Computed values

Crystal & Symmetry & System & Method & Remark & Electron affinity [eV] & experimental value \\
\hline
CdHg₄Se₄Te & Imm2 & (010) facet, 6.7 Å slab & PBE & - & 4.57 & - \\
Cs₂InAlBr₄Cl₂ & I4/mmm & (100) facet, 7.9 Å slab & HSE06@PBE & doubtful: the cells may differ in a second way, such as a distortion that only some of them made, so their differences needn't come from the stated change & 2.15 & - \\
SrBiO₂Cl & Cmcm & (100) facet, 11.4 Å slab & PBE+D3(BJ) & - & 4.31 & - \\
ordered GeS₀.₄Te₀.₆ & Cm & (010) facet, 8.0 Å slab & HSE06@PBE & - & 3.79 & - \\
gallium arsenide & - & (110) facet, 4.1 Å slab & PBE0@PBE & - & 3.14 & electron affinity = 4.07 eV (single crystal, (110) face, photoelectric threshold minus gap) \\
InAlPSb & R3m & (11-20) facet, 8.4 Å slab & PBE & - & 3.99 & - \\
cesium cadmium bromide & P6₃/mmc & (10-10) facet, 19.8 Å slab & HSE06@PBE & - & 2.43 & - \\
Mg₂ZnO₃ & P-3m1 & (10-10) facet, 7.8 Å slab & PBE+D3(BJ) & - & 3.95 & - \\
AlN & F-43m & (110) surface, 7.7 Å film & PBEsol+D3(BJ) & - & 3.20 & AlN (wurtzite, P63mc): electron affinity = 1.9 eV (298 K) \\
SnSi₂Ge₃ & I-4m2 & (100) facet, 8.2 Å thick hydrogen-passivated film & HSEsol & - & 3.35 & - \\
CdSbS₂Cl & Pnma & (001) facet, 19.2 Å slab & LDA & - & 4.70 & - \\
TaNbO₅ & Pmn2₁ & (100) facet, 5.7 Å slab & LDA & - & 4.17 & - \\